Q: What does MACE-MPA-0 (machine-learned potential) give for Ru3Co2Ni(11-20) surface (space group P3m1, no. 156) (d_slab = 5.3 Å)?
A: The surface energy is 2.60 J/m².

Q: What does DD-PBE0 give for W substituting for Zn in spinel ZnGa2O4 (space group Fd-3m) (1 in 4) (remark: doubtful: the moment doesn't fit the electron count, so bands are partly filled on this k-mesh)?
A: The calculated widest gap near the Fermi level is 3.542 eV, the calculated gap between filled and empty levels is 0.000 eV, the net spin moment of the cell is 3.75 μB and the largest spin moment on one atom is 1.814 μB.

Task: estimate the rVV10 result for NbSn2S4Se2 (space group C2/m, no. 12) (remark: without LO-TO splitting).
Answer: top optical phonon 296 cm⁻¹

Q: What does DFT (LDA) give for Co5NiCu4 (space group P3m1) (remark: doubtful: it includes the strain energy of another functional's geometry)?
A: The energy of formation is 0.12 eV per atom.

Task: estimate the DFT-r2SCAN result for Sc6Te4S (space group C2/m, no. 12).
Answer: density 4.880 g/cm³, mean distance to the nearest neighbour 2.640 Å, lattice constant a 7.080 Å, lattice constant b 11.99 Å, lattice constant c 6.971 Å and β of the conventional cell 110.9 °

Task: estimate the HISS+SOC result for BaSnNb2O8(110) surface (space group C2/m, no. 12) (d_slab = 10.0 Å).
Answer: calculated smallest direct gap 6.305 eV

Task: estimate the PBE0 result for K2Au4AsPSe8 (space group P222, no. 16).
Answer: median energy of the optical transitions 6.103 eV

Task: estimate the HISS result for the (110) surface of Hf5Mn4Ga (space group P4/mmm) (4.5 Å film).
Answer: net moment 1.08 μB per atom

Q: What does DFT-HSE06 give for TiNbGe(101) surface (space group P4/nmm, no. 129) (d_slab = 9.7 Å)?
A: The work function is 3.14 eV.

Task: estimate the DFT-HSE06 result for Mg15PTe16 (space group R3m, no. 160).
Answer: lattice constant a 18.24 Å and lattice constant c 11.26 Å

Task: estimate the DFT-PBEsol result for Ba2Mg4Sn3Ge (space group C222, no. 21).
Answer: density of states within about 0.4 eV of the Fermi level 0.279 states/eV per atom

Task: estimate the DFT-r2SCAN result for Mg2Cd2S3Te(11-20) surface (space group R3m, no. 160) (d_slab = 8.4 Å).
Answer: surface energy 0.41 J/m²